Computed values

Compound & Symmetry & Theory & Result \\
\hline
rhombohedral In$_{7}$Te$_{10}$ & R32 & r²SCAN & shear modulus 10 GPa; E 25 GPa \\
cubic Mo$_{3}$NZn$_{3}$ & Fd$\bar{3}$m & r²SCAN & formation energy from the elements -0.23 eV atom⁻¹ \\